rutile SnO2 in P42/mnm, +1.5% biaxial strain in the (100) plane, other dimensions held by ωB97X => theoretical band gap 7.39 eV [lab value: SnO2 (P42/mnm): band gap 3.5 eV (n-type electrode)]